Computed values

With r2SCAN+rVV10, we obtain for tricarbonyl(1,3-cyclohexadiene)ruthenium adsorbed on a full inhibitor layer of 3-hexyne (bound by hexyne → C6H9* + ½ H2; 2.7 per nm²), less one molecule per cell, on bare Cu(111) (1.48 nm² cell) (remark: the inhibitors move aside, over an unknown barrier) a d_min(H_molecule–Cu_surface) of 2.35 Å, a h(Ru) of the precursor above the uppermost heavy atom of the unperturbed layer of 1.5 Å and a Bader net charge of the adsorbate of -0.09 e.